At the DFT-r2SCAN level, Ru at the symmetric Σ7 [-111] tilt grain boundary on the (321) plane in bcc Mo (substituting for Mo 1.8 Å from the boundary plane, one solute atom per 0.93 nm²) (remark: this method missed its lab check) shows a segregation energy from a substitutional site in bulk Mo (negative if bound) of -0.73 eV.